Computed values

We ran PBEsol on rescaled r²SCAN geometries on the Si_Cu–S_Cu defect pair in Cu (copper) [No. 225] (periodic simulation cell of 108 sites) (remark: the same calculation in r2SCAN missed its lab check on indium's pairs in Cu and Ag) and found that its binding energy Eb in the most energetically favorable arrangement identified (positive values indicate attraction) is 0.014 eV.